## aqueous Ga-N scission with the HF/H3O⁺ pair as the etchant (GaF2(H2O)-NHGa(OH)2(H2O) cluster for GaN), pathway with the new ligand coordinating to the metal first, 3 additional explicit waters, preformed etchant complex at 1 mol/L
ωB97M-V/C-PCM//B3LYP-D4 results
remark: this method missed its lab check; the metal has fewer neighbors than in many solids, so may react far more easily than its film; the metal may hold too few waters; ωB97M-V's barriers on metals are below measured ones; forms with a further bridge, which can be much lower, were left out
Δ‡G at 25 °C (greatest increase from the reactants or any preceding local minimum): 47.2 kJ mol⁻¹
log10 of the Eyring rate constant per bond (s⁻¹) at 25 °C and 1 M preassociated etchant: 4.5

## wet chemical oxidation of the Si-Si bond in silicon (cluster model SiHF2-SiH3) by aqueous ClO⁻, 1 M etchant, 3 extra explicit solvent waters, competing path to the lowest found, oxidation in multiple steps
ωB97M-V/SMD//B3LYP-D4 results
remark: this method missed its lab check; rough, as a constrained structure stands in for a saddle; only the oxidant's O transfer was searched, and its Cl transfer may be much faster
Δ‡G at 25 °C (greatest increase from the reactants or any preceding local minimum): 49.7 kJ mol⁻¹

## Si–N bond-breaking reaction between H3PO4 and Si(NH2)2(OH)-NHSiH3 (silicon nitride in the cluster approximation) under aqueous conditions, associative pathway, 3 additional explicit waters, etchant concentration 1 mol/L
LC-ωPBE-D3(BJ)/SMD//B3LYP-D4 results
remark: this method missed its lab check; probably overstates the barrier, as another protonated group would leave first; ωB97M-V's Si-N barriers are far below those from measured etch rates
Δ‡G at 25 °C (greatest increase from the reactants or any preceding local minimum): 49.5 kJ mol⁻¹
log10 of the pseudo-first-order Eyring rate constant per bond in s⁻¹ at 25 °C and 1 mol/L etchant: 4.1

## cleavage of the Si-N bond in Si(NH2)2(OH)-NHSiH3 (a Si3N4 model cluster) by aqueous F⁻, +1 explicit H2O, [etchant] = 1 M, associative route
LC-ωPBE-D3(BJ)/SMD//B3LYP-D4 results
remark: this method missed its lab check; with so few waters the barrier may be far off; ωB97M-V's Si-N barriers are far below those from measured etch rates
Δ‡G at 25 °C (greatest increase from the reactants or any preceding local minimum): 53.4 kJ mol⁻¹
log10 of the pseudo-first-order Eyring rate constant per bond in s⁻¹ at 25 °C and 1 mol/L etchant: 3.4

## the aqueous cleavage of the Si-N bond of Si(OSiH3)(NH2)2-NHSiH3 (a cluster model of silicon oxynitride) by water (helped by H3PO4), 3 further explicit waters, etchant at 1 mol/L, associative path
PBE0-D3(BJ)/SMD//B3LYP-D4 results
remark: this method missed its lab check; probably overstates the barrier, as another protonated group would leave first; another of the molecules may react from a side branch more easily; ωB97M-V's Si-N barriers are far below those from measured etch rates
Δ‡G at 25 °C (greatest increase from the reactants or any preceding local minimum): 60.4 kJ mol⁻¹
log10 of the pseudo-first-order Eyring rate constant per bond in s⁻¹ at 25 °C and 1 mol/L etchant: 2.2

## the aqueous cleavage of the Sn-O bond of Sn(CH3)2(OH)-OSn(OH)2CH3 (a cluster model of a tin-oxo resist) by HCl, 3 further explicit waters, etchant at 1 mol/L, its parts already together, a path on which the metal first binds the new group
r2SCAN-D4/SMD//B3LYP-D4 results
remark: this method missed its lab check; the vibrations don't confirm a saddle; a lower path may exist; the metal has fewer neighbors than in many solids, so may react far more easily than its film; the metal may hold too few waters; ωB97M-V's barriers on metals are below measured ones; forms with a further bridge, which can be much lower, were left out
Δ‡G at 25 °C (greatest increase from the reactants or any preceding local minimum): 23.4 kJ mol⁻¹
log10 of the Eyring rate constant per bond (s⁻¹) at 25 °C and 1 M preassociated etchant: 8.7

## Ta-O bond breaking by HF2⁻(aq) in Ta2O5 modeled as a TaO(OH)2-OTaO(OH)2 cluster, no further explicit waters, etchant at 1 mol/L, a path on which the metal first binds the new group
ωB97M-V/C-PCM//B3LYP-D4 results
remark: this method missed its lab check; rough, as its top isn't a saddle; the metal has fewer neighbors than in many solids, so may react far more easily than its film; the metal may hold too few waters; with so few waters the barrier may be far off; ωB97M-V's barriers on metals are below measured ones; forms with a further bridge, which can be much lower, were left out
Δ‡G at 25 °C (greatest increase from the reactants or any preceding local minimum): 64.9 kJ mol⁻¹
log10 of the pseudo-first-order Eyring rate constant per bond in s⁻¹ at 25 °C and 1 mol/L etchant: 1.4

## Si–N bond-breaking reaction between H3PO4 and SiF3-NHSiH3 (silicon nitride in the cluster approximation) under aqueous conditions, microsolvated with 1 extra explicit H₂O, c(etchant) = 1 mol L⁻¹, associative mechanism, an alternative to the lowest path found
ωB97M-V/C-PCM//B3LYP-D4 results
remark: this method missed its lab check; ωB97M-V's Si-N barriers are far below those from measured etch rates
Δ‡G at 25 °C (greatest increase from the reactants or any preceding local minimum): 51.1 kJ mol⁻¹

## acid hydrolysis of the Si–N bond in the silicon nitride cluster model Si(OH)3-NHSiH3 by H3O⁺ in aqueous solution, no additional explicit waters, 1 M etchant, associative pathway
PBE0-D3(BJ)/SMD//B3LYP-D4 results
remark: this method missed its lab check; with so few waters the barrier may be far off; ωB97M-V's Si-N barriers are far below those from measured etch rates
Δ‡G at 25 °C (greatest increase from the reactants or any preceding local minimum): 60.3 kJ mol⁻¹
log10 of the pseudo-first-order Eyring rate constant per bond in s⁻¹ at 25 °C and 1 mol/L etchant: 2.2

## HF2⁻-driven scission of the Si–P bond of SiF3–PH2, a cluster model of P-doped silicon, in aqueous solution, 3 additional explicit water molecules, 1 M etchant, associative pathway, not the lowest path found
r2SCAN-D4/SMD//B3LYP-D4 results
remark: this method missed its lab check; rough, as a constrained structure stands in for a saddle
Δ‡G at 25 °C (greatest increase from the reactants or any preceding local minimum): 31.0 kJ mol⁻¹

## acid hydrolysis of the Si–N bond in the silicon nitride cluster model SiF3-NHSiH3 by H3O⁺ in aqueous solution, no additional explicit waters, 1 M etchant, associative pathway
PBE0-D3(BJ)/SMD//B3LYP-D4 results
remark: this method missed its lab check; with so few waters the barrier may be far off; ωB97M-V's Si-N barriers are far below those from measured etch rates
Δ‡G at 25 °C (greatest increase from the reactants or any preceding local minimum): 91.7 kJ mol⁻¹
log10 of the pseudo-first-order Eyring rate constant per bond in s⁻¹ at 25 °C and 1 mol/L etchant: -3.3

## Si-O bond breaking by H2PO4⁻(aq) in SiO2 modeled as a Si(OSiH3)(OH)F-OSiH3 cluster, associative pathway, 3 additional explicit waters, etchant concentration 1 mol/L
PBE0-D3(BJ)/SMD//B3LYP-D4 results
remark: this method missed its lab check
Δ‡G at 25 °C (greatest increase from the reactants or any preceding local minimum): 37.2 kJ mol⁻¹
log10 of the pseudo-first-order Eyring rate constant per bond in s⁻¹ at 25 °C and 1 mol/L etchant: 6.3

## splitting of the silicon model compound Si(OH)3-SiH2SiH3 at the Si-Si bond by HF in water, associative pathway, 3 additional explicit waters, etchant concentration 1 mol/L
r2SCAN-D4/SMD//B3LYP-D4 results
remark: this method missed its lab check
Δ‡G at 25 °C (greatest increase from the reactants or any preceding local minimum): 59.7 kJ mol⁻¹
log10 of the pseudo-first-order Eyring rate constant per bond in s⁻¹ at 25 °C and 1 mol/L etchant: 2.3

## aqueous cleavage of the Si-O bond of Si(NH2)2(OH)-OSiH3 (a cluster model of silicon oxynitride) by HO2⁻ (keeping its O-O bond), associative pathway, 3 additional explicit waters, etchant concentration 1 mol/L
LC-ωPBE-D3(BJ)/SMD//B3LYP-D4 results
remark: this method missed its lab check; probably overstates the barrier, as another protonated group would leave first
effective activation Gibbs energy at 25 °C (maximum rise above the lowest preceding minimum, reactants and off-path minima included): 62.0 kJ mol⁻¹
log10 of the pseudo-first-order Eyring rate constant per bond in s⁻¹ at 25 °C and 1 mol/L etchant: 1.9

## oxidative attack of the ClO⁻ ion in water on the Si–Si bond of Si(OH)2-Si at a (100)-type edge of the hydrogen-terminated Si10 cage model of silicon, one-step oxidation pathway at c_etchant = 1 M, model with 3 additional explicit H₂O
ωB97M-V/SMD//B3LYP-D4 results
remark: this method missed its lab check; only the oxidant's O transfer was searched, and its Cl transfer may be much faster
Δ‡G at 25 °C (greatest increase from the reactants or any preceding local minimum): 31.9 kJ mol⁻¹
log10 of the pseudo-first-order Eyring rate constant per bond in s⁻¹ at 25 °C and 1 mol/L etchant: 7.2
log10 k_Eyring (second order, per bond, k in L mol⁻¹ s⁻¹, dilute limit, 25 °C): 7.2

## Ge–H bond of the SiGe model cluster GeH2(SiH3)–H oxidized by aqueous H2O2 in the presence of NH3, 3 extra explicit H2O, preassociated etchant at 1 mol/L, concerted oxidation
ωB97M-V/SMD//B3LYP-D4 results
remark: this method missed its lab check; B3LYP-D4 and ωB97M-V disagree, so the saddle may be misplaced; probably too high, as this functional overestimates saddles with a long O-O bond; ωB97M-V's barriers for Ge and SiGe are far above those from measured etch rates
Δ‡G at 25 °C (greatest increase from the reactants or any preceding local minimum): 159.9 kJ mol⁻¹
log10 of the Eyring rate constant per bond (s⁻¹) at 25 °C and 1 M preassociated etchant: -15.2

## the aqueous cleavage of the Si-Si bond of SiH2(SiH3)-SiH3 (a cluster model of silicon) by HF2⁻, no further explicit waters, etchant at 1 mol/L, associative path
ωB97M-V/SMD//B3LYP-D4 results
remark: this method missed its lab check; with so few waters the barrier may be far off
Δ‡G at 25 °C (greatest increase from the reactants or any preceding local minimum): 73.6 kJ mol⁻¹
log10 of the pseudo-first-order Eyring rate constant per bond in s⁻¹ at 25 °C and 1 mol/L etchant: -0.1
log10 k_Eyring (second order, per bond, k in L mol⁻¹ s⁻¹, dilute limit, 25 °C): -0.1

## Si-O scission by HO2⁻(aq) (no O-O scission in the anion, SiO2 modeled as the cluster SiF3-OSi(OH)3), associative pathway, 3 additional explicit waters, etchant concentration 1 mol/L
PBE0-D3(BJ)/SMD//B3LYP-D4 results
remark: this method missed its lab check
Δ‡G at 25 °C (greatest increase from the reactants or any preceding local minimum): 48.0 kJ mol⁻¹
log10 of the pseudo-first-order Eyring rate constant per bond in s⁻¹ at 25 °C and 1 mol/L etchant: 4.4

## NH2O⁻ attack on Si(SiH3)F2-H (a cluster representing silicon) with Si–H cleavage in water, 3 additional explicit water molecules, 1 M etchant, associative pathway, not the lowest path found
ωB97M-V/C-PCM//B3LYP-D4 results
remark: this method missed its lab check; rough, as a constrained structure stands in for a saddle
Δ‡G at 25 °C (greatest increase from the reactants or any preceding local minimum): 61.2 kJ mol⁻¹

## the aqueous cleavage of the Si-Si bond of Si(SiH3)2F-SiH3 (a cluster model of silicon) by water (helped by NH3), 3 further explicit waters, etchant at 1 mol/L, an alternative to the lowest path found, associative path
r2SCAN-D4/SMD//B3LYP-D4 results
remark: this method missed its lab check
Δ‡G at 25 °C (greatest increase from the reactants or any preceding local minimum): 55.4 kJ mol⁻¹

## the aqueous cleavage of the Si-Si bond of SiH3-SiH3 (a cluster model of silicon) by OH⁻, 1 further explicit water, etchant at 1 mol/L, associative path
ωB97M-V/C-PCM//B3LYP-D4 results
remark: this method missed its lab check; with so few waters the barrier may be far off
Δ‡G at 25 °C (greatest increase from the reactants or any preceding local minimum): 30.5 kJ mol⁻¹
log10 of the pseudo-first-order Eyring rate constant per bond in s⁻¹ at 25 °C and 1 mol/L etchant: 7.5

## Hf–O rupture in Hf(OH)3–OZr(OH)3 by OH⁻ in aqueous medium (cluster model, doped or mixed HfO2), 3 additional explicit water molecules, 1 M etchant, hydrolysis
LC-ωPBE-D3(BJ)/SMD//B3LYP-D4 results
remark: this method missed its lab check; the metal has fewer neighbors than in many solids, so may react far more easily than its film; the metal may hold too few waters; ωB97M-V's barriers on metals are below measured ones; forms with a further bridge, which can be much lower, were left out
Δ‡G at 25 °C (greatest increase from the reactants or any preceding local minimum): 62.4 kJ mol⁻¹
log10 of the pseudo-first-order Eyring rate constant per bond in s⁻¹ at 25 °C and 1 mol/L etchant: 1.9

## the aqueous cleavage of the Si-H bond of SiH2(OH)-H by F⁻, 3 further explicit waters, etchant at 1 mol/L, an alternative to the lowest path found, associative path
r2SCAN-D4/SMD//B3LYP-D4 results
remark: this method missed its lab check
Δ‡G at 25 °C (greatest increase from the reactants or any preceding local minimum): 63.2 kJ mol⁻¹

## wet-etch reaction in which liquid water breaks the Si-Si bond of silicon modeled as a Si(SiH3)(OH)2-SiH3 cluster, alternative associative route rather than the lowest found, in neat water with 6 additional explicit waters
LC-ωPBE-D3(BJ)/SMD//B3LYP-D4 results
remark: this method missed its lab check
Δ‡G at 25 °C (greatest increase from the reactants or any preceding local minimum): 97.4 kJ mol⁻¹

## combined attack of HF(aq) and H3O⁺(aq) that cleaves the Si–N bond in silicon nitride modeled as the cluster Si(OH)3-NHSi(NH2)3, reactants plus 3 explicit H2O, preformed etchant complex conc. 1 M, associative mechanism, alt. to lowest path found
PBE0-D3(BJ)/SMD//B3LYP-D4 results
remark: this method missed its lab check; ωB97M-V's Si-N barriers are far below those from measured etch rates
Δ‡G at 25 °C (greatest increase from the reactants or any preceding local minimum): 59.1 kJ mol⁻¹

## cleavage of the B-N bond of the cluster B(NH2)2-NHB(NH2)2 (BN model) by water with H3PO4 participating, in aqueous media, associative pathway, 3 additional explicit waters, etchant concentration 1 mol/L
r2SCAN-D4/SMD//B3LYP-D4 results
remark: this method missed its lab check; probably overstates the barrier, as another protonated group would leave first
Δ‡G at 25 °C (greatest increase from the reactants or any preceding local minimum): 60.1 kJ mol⁻¹
log10 of the pseudo-first-order Eyring rate constant per bond in s⁻¹ at 25 °C and 1 mol/L etchant: 2.3

## the aqueous oxidation of the Ge-Si bond of GeH2(OH)-SiH3 (a cluster model of SiGe) by H2O2 with HF, 3 further explicit waters, etchant at 1 mol/L, its parts already together, multistep oxidation
ωB97M-V/C-PCM//B3LYP-D4 results
remark: this method missed its lab check; ωB97M-V's barriers for Ge and SiGe are far above those from measured etch rates
Δ‡G at 25 °C (greatest increase from the reactants or any preceding local minimum): 85.8 kJ mol⁻¹
log10 of the Eyring rate constant per bond (s⁻¹) at 25 °C and 1 M preassociated etchant: -2.2

## aqueous-phase reaction Si(CH2OH)(OH)2-OSiH3 + F⁻ breaking the Si-O bond (cluster model of a low-k film or silane monolayer), associative pathway, 3 additional explicit waters, etchant concentration 1 mol/L
LC-ωPBE-D3(BJ)/SMD//B3LYP-D4 results
remark: this method missed its lab check
Δ‡G at 25 °C (greatest increase from the reactants or any preceding local minimum): 65.1 kJ mol⁻¹
log10 of the pseudo-first-order Eyring rate constant per bond in s⁻¹ at 25 °C and 1 mol/L etchant: 1.4

## cleavage of the Ta-N bond by aqueous F⁻ in the TaO(OH)2-NHTaO(OH)2 cluster model of an oxidized Ta nitride surface, plus 3 explicit H2O, etchant conc. 1 M, route beginning with attachment of the incoming group to the metal
r2SCAN-D4/SMD//B3LYP-D4 results
remark: this method missed its lab check; the metal has fewer neighbors than in many solids, so may react far more easily than its film; the metal may hold too few waters; ωB97M-V's barriers on metals are below measured ones; forms with a further bridge, which can be much lower, were left out
Δ‡G at 25 °C (greatest increase from the reactants or any preceding local minimum): 35.6 kJ mol⁻¹
log10 of the pseudo-first-order Eyring rate constant per bond in s⁻¹ at 25 °C and 1 mol/L etchant: 6.6

## aqueous GeH(SiH3)2-OH + H2O2 reaction (Ge–O cleaved, etchant O–O bond preserved, SiGe cluster model), 3 additional explicit water molecules, 1 M etchant, associative pathway, not the lowest path found
LC-ωPBE-D3(BJ)/SMD//B3LYP-D4 results
remark: this method missed its lab check
Δ‡G at 25 °C (greatest increase from the reactants or any preceding local minimum): 94.9 kJ mol⁻¹

## oxidation of the Ge-Ge bond of cluster-model germanium, Ge(OH)3-GeH3, by peracetic acid (PAA) with added HF in water, 1 mol dm⁻³ preassociated etchant, 3 further water molecules treated explicitly, oxidation in more than one elementary step
r2SCAN-D4/SMD//B3LYP-D4 results
remark: this method missed its lab check; ωB97M-V's barriers for Ge and SiGe are far above those from measured etch rates
Δ‡G at 25 °C (greatest increase from the reactants or any preceding local minimum): 73.1 kJ mol⁻¹
log10 of the Eyring rate constant per bond (s⁻¹) at 25 °C and 1 M preassociated etchant: 0.0

## the aqueous cleavage of the Si-As bond of SiH2(OH)-AsH2 (a cluster model of arsenic-doped silicon) by F⁻ with NH4⁺, 3 further explicit waters, etchant at 1 mol/L, its parts already together, associative path
PBE0-D3(BJ)/SMD//B3LYP-D4 results
remark: this method missed its lab check
Δ‡G at 25 °C (greatest increase from the reactants or any preceding local minimum): 40.9 kJ mol⁻¹
log10 of the Eyring rate constant per bond (s⁻¹) at 25 °C and 1 M preassociated etchant: 5.6